Simulation summary

* BaMgSnSe4 (space group P4/nbm), on the lattice of BaMgTiSe4: DFT (r2SCAN) frequency of the lowest Γ-point optical mode (negative values denote imaginary frequencies) 34.71 cm⁻¹, average high-frequency dielectric constant 4.894, directionally averaged long-wavelength refractive index 2.212, birefringence n∥ − n⊥ relative to the optic axis 0.056
* CoNiTe4 (space group P2/m, No. 10): r2SCAN+rVV10 cell volume per atom 22.7 Å3/atom
* RuCuAl2 (space group Fm-3m, No. 225): optB88-vdW cell volume per atom 13.6 Å3/atom
* LaSe2 (space group Immm, No. 71), +2.25% (010) biaxial strain: DFT (r2SCAN) (remark: without LO-TO splitting) highest Γ-point phonon frequency 287 cm⁻¹